DFT results

| Crystal | Symmetry | Functional | Result |
|---|---|---|---|
| RbAuBr3 | I4/mmm | r2SCAN | mass per unit volume 5.14 g/cc; formation energy ΔEcp relative to the most competing phases -4 meV atom⁻¹; cohesive energy per atom 2.62 eV/atom |
| Li₂YbO₂ | No. 164 | r2SCAN | mass per unit volume 6.91 g/cc; cohesive energy per atom 4.57 eV/atom |